Crystal & Functional & Remark & Adatom adsorption energy E$_{ads}$ (gas-phase atom as zero, negative if bound) [eV] \\
\hline
adsorbed Mo monomer on a pseudomorphic Zn double layer on Cu(111) & r²SCAN+rVV10 & this method missed its lab check on metal adatoms; the adatom is metastable, as it's lower once it enters or rearranges the surface; functionals disagree on its spin; the added element's arrangement is assumed & -1.790 \\